formula	symmetry	functional	remark	maximum zone-center phonon frequency (no LO-TO splitting) [cm⁻¹]
BaIn2Si3O10	P2_1/m	DFT (r2SCAN)	without LO-TO splitting	1088